Simulation summary

Ir(cyclo-CCHCHCHCH)(CO)$_2$ adsorbed on the Ir(100) surface; rev-vdW-DF2 (remark: this method missed its lab check; an adsorbate's ring lies on the surface, and has nearly left its metal); formation energy (against Ir(s), CH4(g), H2O(g) and H2(g)): 5.69 eV
amorphous indium gallium zinc oxide (In:Ga:Zn = 2:1:1 in atomic ratio) with interstitial hydrogen, 171-atom sample no. 3; DD-PBE0 + transition-state theory with r²SCAN prefactors (remark: a learned potential made the glass; the activation energy is too high, to judge by measurements); activation energy of the defect's diffusivity (charge +1, 100 to 400 °C): 1.30 eV; log10 of the diffusivity's Arrhenius prefactor in cm²/s (charge +1, 100 to 400 °C): -0.5
formation of PtH(GeH3)Cl2(CO) from PtCl2(CO) and GeH4 by gas-phase oxidative addition; PW6B95-D3(BJ) on a saddle from the learned potential OrbMol-v2 (remark: not checked against measurements; DFT didn't confirm this saddle); transition-state electronic energy relative to the separated reactants (singlet path, step 2 of 2): -93.3 kJ/mol
Si(111) slab with H atoms on the remaining surface sites, band of the antisymmetric Si-H stretch of SiH2 bonded to Cl and Si (one mode per cell) at the reacting site after the step SiH2Cl2(g) → SiH2Cl* + Cl* (at two neighbouring top atoms (bare Si and bare Si)), 1.2 nm² cell; r²SCAN+rVV10 (remark: the product may have lower forms); mean length of the stretching bonds: 1.482 Å; Cartesian force constant between the bond's two atoms (along the bond): 17.0 eV/Å²
α-cristobalite SiO2(101) with 4.9 single silanols per nm², reaction O-NbF4* + H2O → O-NbF3(OH)* + HF (co-reactant's ligand exchange; following O-H* + NbF5 → O-NbF4* + HF; the grafted Nb is bonded to one O and one OH of the surface), 1.63 nm² cell; r²SCAN+rVV10 (remark: charges from the smooth valence density); Bader charge of the reacting Nb atom at the transition state: 3.03 e; Bader charge of the reacting F atom at the transition state: -0.77 e
rearranged form of amorphous InGaZnO4 with OH, then modified (OH replaced by Br: 6.9 per nm²), recoil ejection of ZnBr from the surface, kick along the outward normal to the group ZnBr as a whole with ligands that it shared with its neighbours, which has 2 Zn-O, 1 Zn-Br, 1 Br-In and 1 Br-Zn bonds to the surface and whose Zn lies 1.66 Å below the highest atom, 1.16 nm² cell at 0 K; r²SCAN molecular dynamics (remark: not checked against measurements; a learned potential made the glass); outward kinetic energy left to the ZnBr2 once it has escaped (estimated after a recoil of 5.531 eV): 1.23 eV; outward kinetic energy left to the ZnBr2 once it has escaped (estimated after a recoil of 9.218 eV): 3.89 eV
amorphous 2:1:2 indium-gallium-zinc oxide, Zn atom (bonded to 4 O; 3.84 Å from the defect) at an O vacancy (charge 0; the missing O was bonded to 3 In and 1 Zn; nearest metals In at 1.7 Å, Zn at 1.8 Å, In at 2.1 Å, In at 2.6 Å and Zn at 3.5 Å); r²SCAN (remark: such values missed their lab check; a learned potential made the glass); quadrupole coupling C_Q of ⁶⁷Zn: -24.2 MHz; field-gradient asymmetry η: 0.55
polar orthorhombic (Pca21) Hf0.5Zr0.5O2 with Sn on 6.25% of the cation sites, (111) film at -2% biaxial strain, one quasi-random Hf15Zr15Sn2O64 cell, lowest unconstrained path found for polarization reversal in 32 formula units; GGA-PBEsol (remark: not checked against measurements); switching barrier: 24.9 meV per formula unit
monoclinic HfO$_2$, Sc on the Hf site complexed with Zr on the Hf site (Sc$_\text{Hf}$–Zr$_\text{Hf}$), charge +1, spin 1, about C1 symmetry, nucleus: Zr with 7 O at 2.04 to 2.28 Å, part of the defect, 4.53 Å from the atom with the most spin; r²SCAN on HSE06 geometries (remark: the isotropic part is numerically unsure by about 3 MHz; the isotropic part lacks core polarization; in a test radical the isotropic part was over 25% off the all-electron value); isotropic ⁹¹Zr hyperfine coupling a: 1.05 MHz
O vacancy near the interfaces of Hf$_{0.5}$Zr$_{0.5}$O$_2$ over SiO$_2$ on Si(001), 2.7 Å into the amorphous Hf0.5Zr0.5O2 from interface 2, the first interface of SiO2 with Hf0.5Zr0.5O2, at a site bonded to 1 Hf + 2 Zr, Fermi level at the VBM of Si, against O2 molecules; HISS (remark: one site in one model; not checked against measurements); formation energy (charge +1): 5.86 eV; formation energy (charge 0): 6.88 eV
amorphous Ga-Zn-O with Ga:Zn = 2:1, H atom (neighbours Ga at 1.63 Å (which has 4 O), Zn at 1.65 Å (3 O); nearest O at 2.55 and 2.60 Å) at an O vacancy holding one H (charge -1; as H on metal; the missing O was bonded to 2 Ga and 1 Zn; nearest metals Zn at 1.8 Å, Ga at 1.8 Å, Ga at 2.4 Å, Ga at 3.0 Å and Ga at 3.2 Å); HSE06 on r²SCAN geometries (remark: such values missed their lab check, which had only other elements; a learned potential made the glass; it may ionize in a larger cell; metals trap two of the electrons); quadrupole coupling C_Q of ²H: 0.096 MHz; field-gradient asymmetry η: 0.26
gaseous BH2(SiMe3), name: (trimethylsilyl)borane; binary-encounter-Bethe (BEB) theory on G0W0 levels//ωB97X-D3(BJ) (remark: not checked against measurements); total electron-impact ionization cross section at 12 eV: 0.554 Å²; total electron-impact ionization cross section at 15 eV: 2.25 Å²; total electron-impact ionization cross section at 20 eV: 6.32 Å²; total electron-impact ionization cross section at 30 eV: 11.8 Å²; total electron-impact ionization cross section at 50 eV: 15.7 Å²; total electron-impact ionization cross section at 70 eV: 16.2 Å²